Simulation summary

We ran r2SCAN meta-GGA on K$_{3}$CoF$_{6}$ (potassium hexafluorocobaltate(III)) [P2$_{1}$/c, #14] and found that its magnetic moment is 0.00 μB per atom.

We ran r²SCAN+rVV10 on Mn$_{3}$Ba$_{2}$P$_{2}$O$_{2}$ [I4/mmm, #139] and found that its magnetic moment is 0.00 μB per atom.